Computed values

| Formula | Functional | Distance to the nearest Ga atom (at the easiest hop's saddle) [Å] | Height above the clean surface's outermost atom (at the easiest hop's saddle) [Å] | Bader charge (at the easiest hop's saddle) [e] | Magnitude of its Hirshfeld spin moment (at the easiest hop's saddle) [μB] |
|---|---|---|---|---|---|
| a single Cl adatom on bare GaAs(110) | r²SCAN+rVV10 | 2.75 | 0.88 | -0.63 | 0.13 |